First-principles data

## dissociation of CO from adsorbed Rh(acac)(CO)$_2$, leaving Rh(acac)(CO)* and CO*, on Rh(211) with 5.6 Al per nm² precovered, 1.78 nm² cell, acac: acetylacetonate
r²SCAN+rVV10//rev-vdW-DF2 results
remark: the same calculation in rev-vdW-DF2 missed its lab check on clean surfaces' barriers; the slab's lower magnetic state isn't used
energy of the transition state relative to the gas-phase reactant: -5.97 eV

## CH$_3$CH$_2$I* → C$_2$H$_5$* + I* on Ru(0001) precovered with 0.6 cymene nm⁻², 1.59 nm² cell, cymene: p-cymene
optB88-vdW//rev-vdW-DF2 results
remark: the same calculation in rev-vdW-DF2 missed its lab check on clean surfaces' barriers; any barrier to entering the layer is left out
energy of the transition state relative to the gas-phase reactant: -0.91 eV

## reaction Mo((CH3)3CN)2Cl2* → Mo((CH3)3CN)2Cl* + Cl* on Mo(110) precovered with 3.4 C2H5 per nm², simulation cell of 1.75 nm² in the surface plane
optB88-vdW//rev-vdW-DF2 results
remark: the same calculation in rev-vdW-DF2 missed its lab check on clean surfaces' barriers; the saddle has no imaginary mode on a rigid slab
energy of the transition state relative to the gas-phase reactant: -4.18 eV

## reaction Ir(MeCp)(cod)* → Ir(MeCp)* + cod* on Ir(111) precovered with 3.7 NH per nm², 1.61 nm² cell, cod: 1,5-cyclooctadiene
RPBE//rev-vdW-DF2 results
remark: the layer has a lower arrangement that the search missed; the layer rearranges into a higher form than its reference, and a lower one may exist; the search may have missed a lower arrangement of the layer; the path may rise further; only an estimate, as no saddle converged
energy of the transition state relative to the gas-phase reactant: 2.88 eV